HSE06 predicts that C₁₅H₁₆N₂O₄ [P1̄] has a theoretical energy band gap of 3.6 eV.

r²SCAN predicts that Sr₂NiPd₄Ge₃ [P4̄m2] has a DOS at the Fermi level of 0.54 per eV per atom.

r²SCAN gives Zr₆CoP₂ [P6̄2m] an occupation n_4d per Zr atom of 3.1, an occupied Zr 4d band centre relative to E_F of -1.82 eV, an occupation n_3d per Co atom of 7.8, an occupied Co 3d band centre relative to E_F of -2.04 eV, an occupation n_3p per P atom of 3.8 and an occupied P 3p band centre relative to E_F of -3.84 eV.

HSE06 predicts that NiH₂I₂ [C2/m] has a theoretical minimum vertical gap between the valence and conduction bands of 2.56 eV and a theoretical band gap with SOC of 2.36 eV.

r²SCAN predicts that WPd₈ [I4/mmm] has a W 5d partial density of states at the Fermi level per eV per W atom of 0.77 and a Pd 4d partial density of states at the Fermi level per eV per Pd atom of 0.53.

r²SCAN gives Na₂Ca₂Ta₃O₁₀ [I4/mmm] an imaginary part of the interband dielectric function at 0.5 eV of 5.1, an imaginary part of the interband dielectric function at 0.75 eV of 1.5, an imaginary part of the interband dielectric function at 1 eV of 0.49, an imaginary part of the interband dielectric function at 1.25 eV of 0.38, an imaginary part of the interband dielectric function at 1.5 eV of 0.26 and an imaginary part of the interband dielectric function at 2 eV of 0.12.

r²SCAN gives K₃Zn(NO₃)Cl₄ [Pnma] a hull distance of 0.0 meV/atom, a cohesive energy of the solid of 3.45 eV/atom and a mass per unit volume of 2.39 g/cm³.

r2SCAN+U predicts that Ba₃MnMo₂O₉ [C2] has an electron effective mass along [010] of 0.66 m_e and an effective mass m_n* for electrons 19° away from [101] of 0.73 m_e.